Computed values

[BLYP] Ru2Ir9Co in P4/mmm, at 4.5 GPa: density of states within about 0.4 eV of the Fermi energy = 1.024 states/eV per atom, spin polarization near the Fermi level = -0.86 %, maximum local spin moment = 0.538 μB
[DFT (PBEsol)] NbW4Mo5 in P4/mmm (remark: without LO-TO splitting): ω_max(Γ) = 269 cm^-1
[M05-2X] Cs4Pb4I3Cl9 in Pm, +2% biaxial strain in the (100) plane: calculated band gap E_g = 5.87 eV
[AK13] Cu2AgInTiSe4 in P-42m: conduction-band effective mass = 1.89 m_e